Q: What does binary-encounter-Bethe (BEB) theory on G0W0 levels//ωB97X-D3(BJ) give for gaseous GeMe3(NH2) (name: aminotrimethylgermane) (remark: this method missed its lab check)?
A: The σ$_{max}$ (total electron-impact ionization) is 16.3 Å².

Task: estimate the binary-encounter-Bethe (BEB) theory on G0W0 levels//ωB97X-D3(BJ) result for gaseous InMe(tBu) (name: (tert-butyl)(methyl)indium) (remark: this method missed its lab check).
Answer: σ$_{max}$ (total electron-impact ionization) 20.6 Å²

Task: estimate the binary-encounter-Bethe (BEB) theory on Hartree-Fock orbitals with an ωB97M-V threshold result for gaseous GeCl2(NEt2) (name: dichloro(diethylamido)germanium) (remark: this method missed its lab check; its ionization threshold is unsure).
Answer: σ$_{max}$ (total electron-impact ionization) 21.4 Å²

Q: What does binary-encounter-Bethe (BEB) theory on Hartree-Fock orbitals with an ωB97M-V threshold give for gaseous Ge(SH)2 (name: bis(sulfanyl)germanium) (remark: this method missed its lab check)?
A: The σ$_{max}$ (total electron-impact ionization) is 11.7 Å².

Task: estimate the binary-encounter-Bethe (BEB) theory on Hartree-Fock orbitals with an ωB97M-V threshold result for gaseous Si(iPr)Cl2 (name: dichloro(isopropyl)silicon) (remark: this method missed its lab check).
Answer: σ$_{max}$ (total electron-impact ionization) 16.9 Å²

Q: What does binary-encounter-Bethe (BEB) theory on G0W0 levels//ωB97X-D3(BJ) give for gaseous SnMe2(NMe2) (name: (dimethylamido)dimethyltin) (remark: this method missed its lab check)?
A: The σ$_{max}$ (total electron-impact ionization) is 20.1 Å².

Task: estimate the binary-encounter-Bethe (BEB) theory on Hartree-Fock orbitals with an ωB97M-V threshold result for gaseous SnCl3(NHtBu) (name: (tert-butylamido)trichlorotin) (remark: this method missed its lab check).
Answer: σ$_{max}$ (total electron-impact ionization) 24.1 Å²

Task: estimate the binary-encounter-Bethe (BEB) theory on G0W0 levels//ωB97X-D3(BJ) result for gaseous BCl2(dmp) (name: dichloro(3-dimethylaminopropyl)borane) (remark: this method missed its lab check).
Answer: σ$_{max}$ (total electron-impact ionization) 25.6 Å²

Task: estimate the binary-encounter-Bethe (BEB) theory on G0W0 levels//ωB97X-D3(BJ) result for gaseous Ti(NMe2)3(SMe) (name: tris(dimethylamido)(methanethiolato)titanium) (remark: not checked against measurements).
Answer: σ$_{max}$ (total electron-impact ionization) 38.5 Å² and electron energy at the ionization cross section maximum 70 eV

Q: What does binary-encounter-Bethe (BEB) theory on Hartree-Fock orbitals with an ωB97M-V threshold give for gaseous Si(nBu)F2 (name: butyldifluorosilicon) (remark: this method missed its lab check)?
A: The σ$_{max}$ (total electron-impact ionization) is 14.4 Å².

Task: estimate the binary-encounter-Bethe (BEB) theory on Hartree-Fock orbitals with an ωB97M-V threshold result for gaseous SnCl3(NMe2) (name: trichloro(dimethylamido)tin) (remark: this method missed its lab check).
Answer: σ$_{max}$ (total electron-impact ionization) 19.4 Å²